Calculated properties

formula	symmetry	system	method	remark	result
SrNbO3	I4/mcm	neutral O interstitial, 30-atom cell, from the pure elements	DFT-PBEsol	-	defect formation energy -2.59 eV
Co11Pb3Si2	P4/mmm	-	DFT (LDA)	-	MAE per atom (> 0 for easy axis) 0.116 meV/atom; K_MCA (> 0 for an easy axis) 1.536 MJ/m³; atomic orbital magnetic moment (most magnetic element) 0.054 μ_B; Poisson's ratio (Voigt–Reuss–Hill average) 0.394
Ba2SrB2O6	R-3m	substitutional Ga impurity at the B site (GaB), sublattice concentration 1/8	hybrid DFT (HSE06)	-	theoretical maximum bandgap in the neighbourhood of the Fermi energy 4.908 eV; theoretical E_gap (HOMO-LUMO) 4.908 eV
Sc2InS	R-3m	(11-20) facet, thickness t = 3.5 Å	MACE-MPA-0 (machine-learned potential)	-	E_surf 1.03 J m⁻²
Mg6RhAg2	P-3m1	(10-10) facet, thickness t = 8.0 Å	r2SCAN+SOC	-	E_surf 0.98 J m⁻²
Pt3Ni4	R3m	(11-20) facet, thickness t = 5.3 Å	DFT-PBEsol	-	theoretical energy gap 0.00 eV
Ca3Pd2Sn3	C2/m	(010) facet, thickness t = 9.2 Å	DFT-PBEsol	-	avg. NN distance rNN 2.816 Å; z_max − z_min of the slab's atomic positions 7.266 Å; smallest interatomic separation 2.663 Å
HgTeCl	P-1	-	r2SCAN+D3(BJ)	-	formation energy per atom -0.50 eV/atom
Cs4KCuO2S	P4/mmm	-	MACE-MPA-0+D3(BJ) (machine-learned potential)	-	volume 33.4 A^3/atom
CaTi2Ga4	I4/mmm	(100) facet, thickness t = 10.2 Å	r2SCAN+SOC	-	WF 4.50 eV
CuNiIrS4	Imma	substitutional Al impurity at the Ir site (AlIr), sublattice concentration 1/4	vdW-DF-C09	doubtful: it includes the strain energy of another functional's geometry	substitution energy E_sub -1.95 eV
Ta2MoCo9	P-3m1	(0001) facet, thickness t = 12.4 Å	DFT-PBEsol	-	E_surf 3.03 J m⁻²
Ta4FeCo	I422	(100) surface, 6.0 Å film	DFT-PBEsol	-	WF 3.67 eV
PdAl2	-	(110) film, about 15 Å thick	hybrid DFT (HSE06)	-	density of states N(E) averaged over approximately EF ± 0.2 eV 0.324 states/eV per atom
Cu2AlBSe4	I-4	(100) facet, thickness t = 8.1 Å	HISS+SOC	doubtful: the cells may differ in a second way, such as a distortion that only some of them made, so their differences needn't come from the stated change	electron affinity χ 3.87 eV
La4Ru4SnGeSi2	I4mm	-	DFT (r2SCAN)	-	mass density 7.371 g/cm3; avg. NN distance rNN 2.688 Å; cell parameter a 6.163 Å; c 14.32 Å; average nearest-neighbor distance around Ge (CN = 4) 2.525 Å; average nearest-neighbor distance around Sn (CN = 4) 2.664 Å
Zr2CoNiSb2	I-42d	-	MACE-MPA-0 (machine-learned potential)	-	VRH shear modulus G 89.91 GPa; E_VRH 228.5 GPa; single-crystal elastic constant C11 301.6 GPa; single-crystal elastic constant C12 97.08 GPa; single-crystal elastic constant C13 98.29 GPa; single-crystal elastic constant C33 304.7 GPa
Pd4Ag5	C2/m	Pt substituting for Pd (next to 8 Ag and 4 Pd), 1 in 16	hybrid DFT (HSE06)	doubtful: it includes the strain energy of another functional's geometry	substitution energy E_sub 0.30 eV
W4C3	R-3m	(11-20) surface, 7.5 Å film	r2SCAN+rVV10	-	WF 4.66 eV
Ba2S	P4/nmm	neutral missing Ba atom (VBa) (13-fold site), 24-atom supercell, S-rich conditions	DFT (r2SCAN)	-	defect formation energy -1.10 eV
HfZr2S3Se3	R3	2D sheet, 1-layer slab	rVV10	-	IP 5.98 eV
Cr3W4CN6	P3m1	-	WC	doubtful: it includes the strain energy of another functional's geometry	formation energy per atom -0.58 eV/atom
Dion–Jacobson layered perovskite CsSr2Nb3O10	-	substitutional Mo impurity at the Nb site (MoNb) (6-fold site), sublattice concentration 1/6	hybrid DFT (HSE06)	doubtful: it includes the strain energy of another functional's geometry	substitution energy E_sub 3.05 eV
Sc2Te	C2/m	(100) surface, 15.0 Å film	DFT-PBEsol	-	avg. NN distance rNN 2.923 Å; z_max − z_min of the slab's atomic positions 12.78 Å; smallest interatomic separation 2.866 Å
RbFeO6I	P312	(11-20) facet, thickness t = 10.1 Å	DFT-PBEsol	-	magnetic moment 0.33 μB per atom
BaZnInGa2	Imm2	-	DFT (r2SCAN)	-	volume 23.8 A^3/atom
ZrTiTe4	P2/m	neutral Zr-on-Ti antisite, 24-atom cell, from the pure elements	MACE-MPA-0 (machine-learned potential)	doubtful: it includes the strain energy of another functional's geometry	defect formation energy -0.50 eV
Mg4PtSi2	R-3m	(11-20) facet, thickness t = 4.4 Å	r2SCAN+SOC	-	WF 3.61 eV
Tl2TiCl2Br4	C2/m	(110) facet, thickness t = 11.5 Å	vdW-DF2	doubtful: it includes the strain energy of another functional's geometry	E_surf 0.14 J m⁻²
KNa2BiBr6	R3	-	hybrid DFT (HSE06)	-	cell parameter a 7.625 Å; c 20.68 Å
SrCaSn2O6	Pmn21	substitutional N impurity at the O site (NO) (site 4 of 4), sublattice concentration 1/24	WC	doubtful	theoretical maximum bandgap in the neighbourhood of the Fermi energy 0.918 eV
Zr2Ta4C5Si	Pm	neutral missing C atom (VC) (site 4 of 5), 24-site supercell, all Δμ = 0 relative to the elemental phases	DFT-PBEsol	-	defect formation energy 1.66 eV